Calculated properties

orthorhombic Sr<sub>2</sub>AgAu<sub>2</sub> (space group Immm) was studied in r2SCAN, where its imaginary part of the dielectric constant due to interband transitions at 0.5 eV equals 43, its imaginary part of the dielectric constant due to interband transitions at 0.75 eV equals 44, its imaginary part of the dielectric constant due to interband transitions at 1 eV equals 23, its imaginary part of the dielectric constant due to interband transitions at 1.25 eV equals 20, its imaginary part of the dielectric constant due to interband transitions at 1.5 eV equals 18 and its imaginary part of the dielectric constant due to interband transitions at 2 eV equals 8.6.
Within r2SCAN, Ca2MgZn4In3 (space group P-4m2) is found to have an imaginary part of the dielectric constant due to interband transitions at 3 eV of 15 and an imaginary part of the dielectric constant due to interband transitions at 5 eV of 4.0.